Simulation summary

silanol-terminated SiO2 (α-cristobalite, (101) face) with 4.9 single ≡Si–OH sites per nm², N atom (in C6H17N3Zr; bonded to 2 C and Zr; accepting an H bond from O) of the adsorbed product of the step O-Zr(NMe2)3* + O → O-Zr(NMe2)2(NMeCH2)* + OH (earlier: Zr(NMe2)4 binds at O-H and loses NMe2 as HNMe2), coverage 0.61 per nm²; r2SCAN+rVV10 (remark: the product may have lower forms); shortest bond length N-C: 1.37 Å; longest bond length N-C: 1.46 Å; bond length N-Zr: 2.23 Å; hydrogen-bond length from H to its acceptor (accepted from O): 1.74 Å; height above the adsorbate-free surface's top heavy atom: 1.6 Å
monoclinic HfO2 [P21/c], Zr on Hf's site next to interstitial N, charge 0, spin 1/2, about C1 symmetry, nucleus: Zr with 7 O at 2.05 to 2.32 Å and 1 N at 2.73 Å, part of the defect, 2.73 Å from the atom with the most spin; HSE06 (remark: this charge is never the stable one); quadrupole coupling eQVzz/h of ⁹¹Zr: -40.7 MHz; field-gradient asymmetry η: 0.55; net spin on the atom (in its Voronoi cell): 0.004 electrons; net s spin on the atom (in its PAW sphere): -0.001 electrons; net d spin on the atom (in its PAW sphere): 0.001 electrons; net f spin on the atom (in its PAW sphere): 0.001 electrons